When an O atom (bonded to 2 In and 2 Zn; 3.51 Å from the defect) at an O vacancy holding one H (charge -1; as H on metal; the missing O was bonded to 1 In, 1 Ga and 1 Zn; nearest metals Zn at 1.6 Å, In at 2.0 Å, Ga at 2.5 Å, Zn at 3.1 Å and Zn at 3.5 Å) in InGaZnO4 (amorphous, quench rate = 270 K/ps) is calculated with r²SCAN (remark: not checked against measurements; a learned potential made the glass; it may ionize in a larger cell; metals trap two of the electrons, and in HSE06 such forms are almost never as stable as charge +1; includes a lasting rearrangement of the glass; without the cell's charged background, about 0.2 eV higher per unit of positive charge; with the core hole its sign may differ), the O 1s BE shift (initial state only) vs. mean O BE of the defect-free film is -0.19 eV and the initial-state ΔBE(O 1s) vs. the same atom without the defect is -0.25 eV.
We ran r²SCAN on an O atom (bonded to 2 In and 2 Zn; 2.47 Å from the defect) at interstitial H (charge -1; as a hydroxyl; nearest metals Zn at 2.4 Å, In at 2.5 Å, Zn at 2.6 Å, In at 2.6 Å and Zn at 2.8 Å) in amorphous indium zinc oxide with an atomic In:Zn ratio of 1:3 (remark: not checked against measurements; a learned potential made the glass; metals trap two of the electrons, and in HSE06 such forms are almost never as stable as charge +1; includes a lasting rearrangement of the glass; without the cell's charged background, about 0.2 eV higher per unit of positive charge; with the core hole its sign may differ) and found that its O 1s BE shift (initial state only) vs. mean O BE of the defect-free film is -0.20 eV and its initial-state ΔBE(O 1s) vs. the same atom without the defect is -0.10 eV.
When an O atom (bonded to 4 In; 3.31 Å from the defect) at interstitial H (charge -1; as a hydroxyl; nearest metals Zn at 2.5 Å, Zn at 2.6 Å, Zn at 2.7 Å, In at 2.8 Å and Zn at 3.0 Å) in amorphous indium zinc oxide with an atomic In:Zn ratio of 1:1 is calculated with r²SCAN (remark: not checked against measurements; a learned potential made the glass; it may ionize in a larger cell; metals trap two of the electrons, and in HSE06 such forms are almost never as stable as charge +1; includes a lasting rearrangement of the glass; without the cell's charged background, about 0.2 eV higher per unit of positive charge; with the core hole its sign may differ), the O 1s BE shift (initial state only) vs. mean O BE of the defect-free film is -0.03 eV and the initial-state ΔBE(O 1s) vs. the same atom without the defect is -0.19 eV.
We ran r²SCAN on an O atom (bonded to 2 Ga and 1 Zn; 3.69 Å from the defect) at an O vacancy holding two H (charge 0; as two H on metals; the missing O was bonded to 1 Ga and 3 Zn; nearest metals Ga at 1.8 Å, Zn at 2.0 Å, Zn at 2.2 Å, Zn at 2.2 Å and Ga at 3.0 Å) in amorphous In-Ga-Zn oxide (In:Ga:Zn = 1:3:2) (remark: not checked against measurements; a learned potential made the glass; with the core hole its sign may differ) and found that its O 1s BE shift (initial state only) vs. mean O BE of the defect-free film is -0.21 eV and its initial-state ΔBE(O 1s) vs. the same atom without the defect is 0.00 eV.
We ran r²SCAN on an O atom (bonded to 4 In; 3.47 Å from the defect) at an O vacancy holding two H (charge +2; as one H on metal and a hydroxyl; the missing O was bonded to 1 In, 1 Ga and 2 Zn; nearest metals Zn at 1.7 Å, Ga at 2.0 Å, Zn at 2.1 Å, In at 3.0 Å and Ga at 3.4 Å) in amorphous In-Ga-Zn oxide (In:Ga:Zn = 3:1:2) (remark: not checked against measurements; a learned potential made the glass; includes a lasting rearrangement of the glass; without the cell's charged background, about 0.2 eV higher per unit of positive charge; with the core hole its sign may differ) and found that its O 1s BE shift (initial state only) vs. mean O BE of the defect-free film is 0.62 eV and its initial-state ΔBE(O 1s) vs. the same atom without the defect is 0.32 eV.
When an O atom (bonded to 3 In and 1 Zn; 2.66 Å from the defect) at an O vacancy (charge +2; the missing O was bonded to 2 In and 2 Zn; nearest metals In at 2.4 Å, Zn at 2.5 Å, Zn at 2.5 Å, In at 2.7 Å and Zn at 3.0 Å) in amorphous In-Ga-Zn oxide (In:Ga:Zn = 5:1:3) is calculated with r²SCAN (remark: not checked against measurements; a learned potential made the glass; without the cell's charged background, about 0.2 eV higher per unit of positive charge; with the core hole its sign may differ), the O 1s BE shift (initial state only) vs. mean O BE of the defect-free film is 0.05 eV and the initial-state ΔBE(O 1s) vs. the same atom without the defect is 0.42 eV.
When an O atom (neighbours Zn at 1.85 Å (which has 3 O), Zn at 1.90 Å (4 O), Zn at 1.94 Å (4 O); 2.81 Å from the defect) at an O vacancy (charge 0; the missing O was bonded to 1 In, 1 Ga and 1 Zn; nearest metals Ga at 1.7 Å, In at 1.8 Å, Zn at 2.5 Å, Zn at 3.3 Å and Zn at 3.5 Å) in amorphous In-Ga-Zn oxide (In:Ga:Zn = 1:3:6) is calculated with r²SCAN (remark: not checked against measurements; a learned potential made the glass; with the core hole its sign may differ), the O 1s BE shift (initial state only) vs. mean O BE of the defect-free film is -0.17 eV and the initial-state ΔBE(O 1s) vs. the same atom without the defect is 0.52 eV.
We ran r²SCAN on an O atom (bonded to 2 In and 2 Zn; 3.09 Å from the defect) at interstitial H (charge -1; as H on metal; nearest metals In at 1.8 Å, Ga at 2.4 Å, Zn at 2.6 Å, Zn at 2.7 Å and Ga at 3.3 Å) in amorphous mixed oxide of indium, gallium and zinc in the atomic proportions 1:1:4 (remark: not checked against measurements; a learned potential made the glass; usually not the lowest form at this charge; without the cell's charged background, about 0.2 eV higher per unit of positive charge; with the core hole its sign may differ) and found that its O 1s BE shift (initial state only) vs. mean O BE of the defect-free film is -0.21 eV and its initial-state ΔBE(O 1s) vs. the same atom without the defect is -0.32 eV.
When an O atom (bonded to 3 In and 1 Zn; 2.91 Å from the defect) at interstitial H (charge +1; as a hydroxyl; nearest metals Zn at 2.3 Å, Zn at 2.6 Å, Zn at 2.7 Å, In at 2.8 Å and In at 2.8 Å) in amorphous mixed oxide of indium, gallium and zinc in the atomic proportions 4:2:3 is calculated with r²SCAN (remark: not checked against measurements; a learned potential made the glass; without the cell's charged background, about 0.2 eV higher per unit of positive charge; with the core hole its sign may differ), the O 1s BE shift (initial state only) vs. mean O BE of the defect-free film is 0.54 eV and the initial-state ΔBE(O 1s) vs. the same atom without the defect is 0.16 eV.
We ran r²SCAN on an O atom (bonded to 2 In and 2 Ga; 2.78 Å from the defect) at an O vacancy (charge +2; the missing O was bonded to 1 In and 2 Ga; nearest metals Ga at 2.0 Å, In at 2.4 Å, Ga at 2.5 Å, Ga at 3.4 Å and Ga at 3.7 Å) in amorphous indium gallium oxide with an atomic In:Ga ratio of 1:5 (remark: not checked against measurements; a learned potential made the glass; the structure isn't a minimum in HSE06; includes a lasting rearrangement of the glass; without the cell's charged background, about 0.2 eV higher per unit of positive charge; with the core hole its sign may differ) and found that its O 1s BE shift (initial state only) vs. mean O BE of the defect-free film is 0.61 eV and its initial-state ΔBE(O 1s) vs. the same atom without the defect is 0.27 eV.
When an O atom (bonded to 2 In and 1 Ga; 3.35 Å from the defect) at an O vacancy holding one H (charge -1; as H on metal; the missing O was bonded to 1 In and 2 Ga; nearest metals Ga at 1.5 Å, In at 1.6 Å, Ga at 2.3 Å, Ga at 3.3 Å and Zn at 3.6 Å) in amorphous mixed oxide of indium, gallium and zinc in the atomic proportions 1:4:1 is calculated with r²SCAN (remark: not checked against measurements; a learned potential made the glass; metals trap two of the electrons, and in HSE06 such forms are almost never as stable as charge +1; without the cell's charged background, about 0.2 eV higher per unit of positive charge; with the core hole its sign may differ), the O 1s BE shift (initial state only) vs. mean O BE of the defect-free film is -0.25 eV and the initial-state ΔBE(O 1s) vs. the same atom without the defect is -0.33 eV.
We ran r²SCAN on an O atom (bonded to 2 In and 2 Zn; 3.32 Å from the defect) at an O vacancy (charge +2; the missing O was bonded to 4 In; nearest metals In at 2.3 Å, In at 2.4 Å, In at 2.5 Å, In at 2.6 Å and In at 3.6 Å) in amorphous mixed oxide of indium, gallium and zinc in the atomic proportions 3:1:1 (remark: not checked against measurements; a learned potential made the glass; without the cell's charged background, about 0.2 eV higher per unit of positive charge; with the core hole its sign may differ) and found that its O 1s BE shift (initial state only) vs. mean O BE of the defect-free film is 0.20 eV and its initial-state ΔBE(O 1s) vs. the same atom without the defect is 0.20 eV.
When an O atom (bonded to 3 In and 1 Ga; 3.76 Å from the defect) at an O vacancy (charge +2; the missing O was bonded to 3 In and 1 Zn; nearest metals Zn at 2.1 Å, In at 2.2 Å, In at 2.3 Å, In at 2.3 Å and Ga at 3.4 Å) in amorphous In-Ga-Zn oxide (In:Ga:Zn = 10:1:1) is calculated with r²SCAN (remark: not checked against measurements; a learned potential made the glass; without the cell's charged background, about 0.2 eV higher per unit of positive charge; with the core hole its sign may differ), the O 1s BE shift (initial state only) vs. mean O BE of the defect-free film is 0.19 eV and the initial-state ΔBE(O 1s) vs. the same atom without the defect is 0.14 eV.
When an O atom (bonded to 2 In and 1 Ga; 3.99 Å from the defect) at interstitial H (charge -1; as H on metal; nearest metals Zn at 1.6 Å, In at 2.0 Å, In at 3.3 Å, Ga at 3.4 Å and In at 3.6 Å) in amorphous In-Ga-Zn oxide (In:Ga:Zn = 2:2:1) is calculated with r²SCAN (remark: not checked against measurements; a learned potential made the glass; usually not the lowest form at this charge; includes a lasting rearrangement of the glass; without the cell's charged background, about 0.2 eV higher per unit of positive charge; with the core hole its sign may differ), the O 1s BE shift (initial state only) vs. mean O BE of the defect-free film is -0.12 eV and the initial-state ΔBE(O 1s) vs. the same atom without the defect is -0.11 eV.
We ran r²SCAN on an O atom (bonded to 1 In and 3 Ga; 2.56 Å from the defect) at interstitial H (charge -1; as H on metal; nearest metals Ga at 1.6 Å, Ga at 2.0 Å, Ga at 2.8 Å, In at 3.2 Å and In at 3.2 Å) in amorphous indium gallium oxide with an atomic In:Ga ratio of 1:1 (remark: not checked against measurements; a learned potential made the glass; usually not the lowest form at this charge; without the cell's charged background, about 0.2 eV higher per unit of positive charge; with the core hole its sign may differ) and found that its O 1s BE shift (initial state only) vs. mean O BE of the defect-free film is 0.07 eV and its initial-state ΔBE(O 1s) vs. the same atom without the defect is -0.03 eV.
We ran r²SCAN on an O atom (bonded to 1 In, 2 Ga and 1 Zn; 3.92 Å from the defect) at interstitial H (charge +1; as a hydroxyl; nearest metals Zn at 2.5 Å, Zn at 2.5 Å, Zn at 2.5 Å, Ga at 3.2 Å and Ga at 3.2 Å) in amorphous mixed oxide of indium, gallium and zinc in the atomic proportions 1:2:1 (remark: not checked against measurements; a learned potential made the glass; without the cell's charged background, about 0.2 eV higher per unit of positive charge; with the core hole its sign may differ) and found that its O 1s BE shift (initial state only) vs. mean O BE of the defect-free film is 0.23 eV and its initial-state ΔBE(O 1s) vs. the same atom without the defect is 0.62 eV.
When an O atom (bonded to 1 Ga and 3 Zn; 2.99 Å from the defect) at interstitial H (charge -1; as H on metal; nearest metals Ga at 1.6 Å, Zn at 1.8 Å, Zn at 2.8 Å, Ga at 2.9 Å and Ga at 2.9 Å) in amorphous Ga-Zn oxide (Ga:Zn = 1:2) is calculated with r²SCAN (remark: not checked against measurements; a learned potential made the glass; usually not the lowest form at this charge; without the cell's charged background, about 0.2 eV higher per unit of positive charge; with the core hole its sign may differ), the O 1s BE shift (initial state only) vs. mean O BE of the defect-free film is -0.41 eV and the initial-state ΔBE(O 1s) vs. the same atom without the defect is 0.03 eV.
We ran r²SCAN on an O atom (neighbours Zn at 1.87 Å (which has 4 O), Zn at 1.87 Å (4 O), Zn at 1.93 Å (4 O)) in amorphous mixed oxide of indium, gallium and zinc in the atomic proportions 5:1:6 (pristine structure from quench run 3) (remark: not checked against measurements; a learned potential made the glass) and found that its O 1s BE shift (initial state only) vs. mean O BE of the defect-free film is -0.71 eV.
When an O atom (bonded to 2 In and 1 Ga; 3.18 Å from the defect) at an O vacancy holding one H (charge +1; as H on metal; the missing O was bonded to 4 In; nearest metals In at 2.1 Å, In at 2.2 Å, In at 2.3 Å, Ga at 3.3 Å and In at 3.6 Å) in amorphous indium gallium oxide with an atomic In:Ga ratio of 1:2 is calculated with r²SCAN (remark: not checked against measurements; a learned potential made the glass; without the cell's charged background, about 0.2 eV higher per unit of positive charge; with the core hole its sign may differ), the O 1s BE shift (initial state only) vs. mean O BE of the defect-free film is 0.27 eV and the initial-state ΔBE(O 1s) vs. the same atom without the defect is 0.04 eV.
We ran r²SCAN on an O atom (bonded to 3 In; 3.85 Å from the defect) at interstitial H (charge +1; as a hydroxyl; nearest metals In at 2.5 Å, In at 2.7 Å, In at 2.8 Å, In at 2.8 Å and In at 2.9 Å) in amorphous indium zinc oxide with an atomic In:Zn ratio of 5:1 (remark: not checked against measurements; a learned potential made the glass; without the cell's charged background, about 0.2 eV higher per unit of positive charge; with the core hole its sign may differ) and found that its O 1s BE shift (initial state only) vs. mean O BE of the defect-free film is -0.25 eV and its initial-state ΔBE(O 1s) vs. the same atom without the defect is 0.09 eV.
When an O atom (bonded to 2 Ga and 1 Zn; 3.85 Å from the defect) at interstitial H (charge +1; as a hydroxyl; nearest metals Ga at 2.4 Å, Ga at 2.5 Å, Ga at 2.5 Å, Zn at 2.6 Å and Zn at 2.7 Å) in amorphous Ga-Zn oxide (Ga:Zn = 1:1) is calculated with r²SCAN (remark: not checked against measurements; a learned potential made the glass; without the cell's charged background, about 0.2 eV higher per unit of positive charge; with the core hole its sign may differ), the O 1s BE shift (initial state only) vs. mean O BE of the defect-free film is 0.24 eV and the initial-state ΔBE(O 1s) vs. the same atom without the defect is 0.22 eV.
When an O atom (of a hydroxyl; neighbours In at 2.14 Å (which has 5 O), In at 2.21 Å (5 O), In at 2.54 Å (6 O); H at 1.002 Å; 1.0 Å from the defect) at interstitial H (charge -1; as a hydroxyl; nearest metals In at 2.4 Å, In at 2.5 Å, In at 2.6 Å, Ga at 2.9 Å and In at 2.9 Å) in amorphous indium gallium oxide with an atomic In:Ga ratio of 3:1 is calculated with r²SCAN (remark: not checked against measurements; a learned potential made the glass; it may ionize in a larger cell; metals trap two of the electrons, and in HSE06 such forms are almost never as stable as charge +1; without the cell's charged background, about 0.2 eV higher per unit of positive charge; with the core hole its sign may differ), the O 1s BE shift (initial state only) vs. mean O BE of the defect-free film is 0.41 eV and the initial-state ΔBE(O 1s) vs. the same atom without the defect is -0.10 eV.